Calculated properties

Task: estimate the HISS result for VMoF₆ (R-3) (+1.5% uniaxial strain along [11-20]).
Answer: atomic volume 14.4 Å³ per atom

Task: estimate the PBEsol result for CsScSeTe (R3m).
Answer: atomic volume 31.1 Å³ per atom